Q: What does r2SCAN+rVV10 give for a (11-20) slab of CsAu3SnSi2Te6 [P3] (remark: perhaps lowered by a distortion)?
A: The surface energy σ is 0.3 J/m2.

Task: estimate the r²SCAN result for a (100) slab of KTeO3 [I4].
Answer: surface energy σ 0.3 J/m2

Q: What does r²SCAN give for a (10-17) slab of ilmenite-type ZnTiO3?
A: The surface energy σ is 0.8 J/m2.

Q: What does r2SCAN+rVV10 give for a (20-1) slab of GaS [C2/m]?
A: The surface energy σ is 0.1 J/m2.

Task: estimate the r²SCAN result for the (10-12) surface of TaNbB4 [P6/mmm].
Answer: surface energy σ 1.7 J/m2

Q: What does r²SCAN give for a (110) slab of TiIr2Zn [Fm-3m]?
A: The surface energy σ is 2.5 J/m2.

Task: estimate the r²SCAN result for the (110) surface of CsAuSi2Cl6 [Pa-3].
Answer: surface energy σ 0.1 J/m2

Q: What does r²SCAN give for the (0001) surface of Hf3MoAl2 [P-3m1]?
A: The surface energy σ is 2.3 J/m2.

Q: What does r²SCAN give for a (101) slab of NaPtRhO4 [Imma]?
A: The surface energy σ is 1.5 J/m2.

Task: estimate the r2SCAN+rVV10 result for the (02-21) surface of SiPF7 [R3m].
Answer: surface energy σ 0.1 J/m2

Q: What does r2SCAN+rVV10 give for a (010) slab of CsGeH3 [P2_1/m]?
A: The surface energy σ is 0.2 J/m2.

Task: estimate the r2SCAN+rVV10 result for the (130) surface of Ti2Ta2Ga5Sb3 [P2].
Answer: surface energy σ 1.5 J/m2

Q: What does r²SCAN give for a (101) slab of Nb3W [Pmma]?
A: The surface energy σ is 2.8 J/m2.

Task: estimate the r²SCAN result for a (0001) slab of PbSb2O6-type CaSb2O6 (remark: may be polar).
Answer: surface energy σ 2.2 J/m2

Task: estimate the r²SCAN result for a (101) slab of Ba5Sn3 [I4/mcm] (remark: perhaps lowered by a distortion).
Answer: surface energy σ 0.5 J/m2

Task: estimate the r²SCAN result for a (100) slab of ordered Cu2Te2.5Se0.5 [Pmmn].
Answer: surface energy σ 0.2 J/m2